## rhombohedral NaBiSn2O6 (R3, rhombohedral)
DFT (r2SCAN) results
frequency of the lowest Γ-point optical mode (negative values denote imaginary frequencies): 122.5 cm⁻¹

## trigonal SrIrO6I (P312, trigonal)
DFT (r2SCAN) results
frequency of the lowest Γ-point optical mode (negative values denote imaginary frequencies): 126.8 cm⁻¹

## Al4CO4 (Cmc21), +1% biaxial strain in the (001) plane, other dimensions held
DFT (r2SCAN) results
frequency of the lowest Γ-point optical mode (negative values denote imaginary frequencies): 160.8 cm⁻¹
ε_∞ (isotropic average): 3.154
long-wavelength index of refraction (isotropic average): 1.776
measured: unstrained Al4CO4 (orthorhombic): refractive index 1.985 (at 589 nm, least principal value)

## Ge2Zn3O5 (Cm)
DFT (r2SCAN) results
frequency of the lowest Γ-point optical mode (negative values denote imaginary frequencies): 62.16 cm⁻¹

## orthorhombic W2CuPd3 (Pmm2, orthorhombic), on the lattice of W2PtPd3
DFT (r2SCAN) results
frequency of the lowest Γ-point optical mode (negative values denote imaginary frequencies): 66.03 cm⁻¹

## monoclinic Li2HgGeS2Se2 (C2, monoclinic)
DFT (PBEsol) results
frequency of the lowest Γ-point optical mode (negative values denote imaginary frequencies): 45.67 cm⁻¹

## rhombohedral Ag3Sn4 (R-3m, rhombohedral)
DFT (r2SCAN) results
frequency of the lowest Γ-point optical mode (negative values denote imaginary frequencies): 39.91 cm⁻¹

## monoclinic Ag2PbO2 (C2/c, monoclinic)
DFT (PBEsol) results
frequency of the lowest Γ-point optical mode (negative values denote imaginary frequencies): 38.23 cm⁻¹
ε_∞ (isotropic average): 8.292
long-wavelength index of refraction (isotropic average): 2.880